DFT results

Crystal & Case & Method & Remark & e²qQ/h for ⁶⁹Ga [MHz] & Integrated spin magnetization in the atom's Voronoi volume [electrons] \\
\hline
wurtzite gallium(III) nitride & (Li$_{\mathrm{Ga}}$ + Fe$_{\mathrm{Ga}}$) complex, charge +1, spin 3, about Cs symmetry, nucleus: Ga with 4 N at 1.93 to 1.96 Å, 3.2 Å from the atom with the most spin, mean of 2 alike, the higher in isotropic coupling's size of 2 such & DD-PBE0 on HSE06 geometries & may be spin-contaminated & 11.3 & 0.018 \\